Task: estimate the vdW-DF result for lanthanum antimonide (space group F4̄3m, #216) (remark: doubtful: it includes the strain energy of another functional's geometry).
Answer: energy relative to the Pm-3m structure 177.1 meV/atom

Task: estimate the LAK result for Au3Cu (space group Pmmn) (remark: doubtful: it includes the strain energy of another functional's geometry).
Answer: energy relative to the Pm-3m structure 2.69 meV/atom

Task: estimate the MACE-MPA-0 (machine-learned potential) result for tetragonal triuranium silicide.
Answer: energy relative to the Pm-3m structure -15.97 meV/atom